Calculated properties

Compound  Symmetry  Case  Functional  Remark  Result
amorphous InGaZnO4 with a low mass density of 5.53 g cm⁻³  -  O atom (bonded to 2 In, 1 Ga and 1 Zn at 1.83 to 2.59 Å), sample 7, generated by quenching, no defect introduced  LAK on r2SCAN geometries  such values missed their lab check; a learned potential made the glass; the sign means little, as η is near 1  quadrupole coupling C_Q of ¹⁷O -3.77 MHz
α-quartz SiO2  P3221  S dopant on an O site, total spin moment of 1 μB in the +1 charge state and 0 μB in the 0 charge state  HISS  this method missed its lab check  transition level above valence band (+1/0) 2.22 eV; transition level below conduction band (+1/0) 6.75 eV
amorphous HfO2 with 6.7 OH per nm²  -  reaction Hf(NMe2)4 → HfC8H24N4(H)* (in which the surface's O-H bond parts, with what it took from the surface in brackets; Hf(NMe2)4 = tetrakis(dimethylamido)hafnium) at a full inhibitor layer of trimethoxy(phenyl)silane (bound by SiPh(OMe)3 + H* → SiC8H11O2* + CH4O; 2.5 per nm²), 1.19 nm² cell  optB88-vdW//r2SCAN+rVV10  not checked against measurements; a surface atom is drawn up, over an unknown barrier; an unconfirmed saddle; one patch of a glass that a learned potential made  transition-state energy (relative to the separated reactants) 0.57 eV; activation barrier (from the adsorbed state) 1.67 eV; shift of the transition-state energy by the inhibitor (inhibited less uninhibited surface, each at its best site) 2.85 eV